Computed values

| Crystal | Symmetry | Case | Functional | Theoretical VBM–CBM gap [eV] |
|---|---|---|---|---|
| Ti-Ru compound Ti5Ru3 | No. 123 | (110) slab, 8.6 Å thick | HISS | 0.00 |
| manganese copper germanide Mn3Cu4Ge2 | No. 189 | (10-10) slab, 6.0 Å thick | r²SCAN | 0.00 |